Simulation summary

At the PBEsol level, y-Y₂Si₂O₇ shows a shortest distance from Y to another atom of 2.197 Å. At the PBEsol level, Ni₃Sn₂Bi₂ [C2/m, monoclinic] (+1.5% biaxial (001) strain at constant perpendicular cell length) shows a mean distance to the nearest neighbour of 2.655 Å, a shortest distance from Sn to its first shell of neighbours of 2.656 Å and a longest distance from Sn to its first shell of neighbours of 2.793 Å.